DFT results

According to r²SCAN, a free-standing 0.79 nm diameter [001] nanowire of TiSi2 (space group Fddd) (with a the shortest axis and c the longest, 30 atoms per repeat, as Ti10Si20) (remark: partly reconstructed from the ideal cut) has an average change in bond distances from the unrelaxed bulk cut to the optimized geometry of -1.9 % and a largest center-to-center distance between atoms across the nanowire of 7.1 Å.
At the r²SCAN level, a free-standing [001] NW (diameter 1.35 nm) of CuAl₂ (space group No. 140) (Al₃₂Cu₁₆ per period, 48 atoms in total) (remark: partly reconstructed from the ideal cut) shows an average change in bond distances from the unrelaxed bulk cut to the optimized geometry of -0.8 % and a largest center-to-center distance between atoms across the nanowire of 12.6 Å.
At the r²SCAN level, a free-standing 1.71 nm diameter [100] nanowire of NiAl (space group Pm-3m) (56 atoms per repeat, as Al28Ni28) shows an average change in bond distances from the unrelaxed bulk cut to the optimized geometry of -0.7 % and a largest center-to-center distance between atoms across the nanowire of 16.0 Å.
At the r²SCAN level, a free-standing [111] NW (diameter 2.1 nm) of Al (space group No. 225) (151 atoms/cell) shows an average change in bond distances from the unrelaxed bulk cut to the optimized geometry of -0.4 % and a largest center-to-center distance between atoms across the nanowire of 20.1 Å.
At the r²SCAN level, a free-standing 0.93 nm diameter [111] nanowire of Al3Sc (space group Pm-3m) (28 atoms per repeat, as Al21Sc7) (remark: magnetic here, unlike the bulk, perhaps spuriously) shows an average change in bond distances from the unrelaxed bulk cut to the optimized geometry of -1.3 % and a largest center-to-center distance between atoms across the nanowire of 8.4 Å.
According to r²SCAN, a free-standing [110] NW (diameter 1.03 nm) of Ag (space group No. 225) (14 atoms/cell) has an average change in bond distances from the unrelaxed bulk cut to the optimized geometry of -1.2 % and a largest center-to-center distance between atoms across the nanowire of 8.5 Å.
At the r²SCAN level, a free-standing [110] NW (diameter 0.6 nm) of Mo (space group No. 229) (8 atoms/cell) (remark: magnetic here, unlike the bulk, perhaps spuriously) shows an average change in bond distances from the unrelaxed bulk cut to the optimized geometry of -5.7 % and a largest center-to-center distance between atoms across the nanowire of 4.8 Å.
At the r²SCAN level, a free-standing 0.44 nm diameter [100] nanowire of NbAs (space group I41md) (3 atoms per repeat, as NbAs2) (remark: magnetic here, unlike the bulk, perhaps spuriously) shows an average change in bond distances from the unrelaxed bulk cut to the optimized geometry of -2.8 % and a largest center-to-center distance between atoms across the nanowire of 2.5 Å.